formula  system  method  remark  result
stack of two Ta3IrSe8 monolayers  -  r2SCAN+rVV10  this method failed a lab check: work of separation  work of adhesion (Wad) 0.337 J m⁻²
Mg in contact with InAlAs2(001)  -  r2SCAN with HSE06 band edges  this method failed a lab check: a barrier's change between two contacts on one III–V crystal; this method failed a lab check: a barrier's change between two nitrides or other such compounds on Si or Ge  barrier height ΦBn 0.24 eV; barrier height ΦBp 1.12 eV
a-Si0.8Ti0.2O2 on a monolayer MoTe2 substrate  -  r2SCAN with hybrid band edges  a learned potential made the glass; this method failed its lab check  conduction band offset (barrier for electrons) 1.187 eV; valence band offset (barrier for holes) 5.197 eV
B2 YAg(111) on a C40 TaGe2(0001) substrate  -  r2SCAN+rVV10  -  ideal work of separation (W_sep) 2.57 J m⁻²; shortest nearest-neighbour distance across the interface 2.64 Å; work function of YAg minus that of TaGe2 -0.97 eV
Ti2AlC on H-terminated diamond(001)  -  r2SCAN with HSE06 band edges  this method failed its lab check  barrier height ΦBn 4.89 eV; barrier height ΦBp 0.41 eV
Si-doped NiGe(212)/Ge(001) interface (Si on Ge site)  sheet concentration of 0.78×10¹⁴ atoms/cm²  DFT (r2SCAN)  the Fermi level reaches a band edge; an idealized interface; this method failed its lab check  change in n-type Schottky barrier height (doped − undoped) 0.01 eV
4H SiC(0001)A on a rhombohedral RbSmO2(0001) substrate  -  r2SCAN+rVV10  -  ideal work of separation (W_sep) 0.44 J m⁻²; shortest nearest-neighbour distance across the interface 3.30 Å; interface dipole potential 3.05 eV
rhombohedral Sr3P2O8(0001) on a rutile CoF2(101) substrate  -  r2SCAN+rVV10  -  ideal work of separation (W_sep) 0.51 J m⁻²; shortest nearest-neighbour distance across the interface 2.63 Å; interface dipole potential -0.37 eV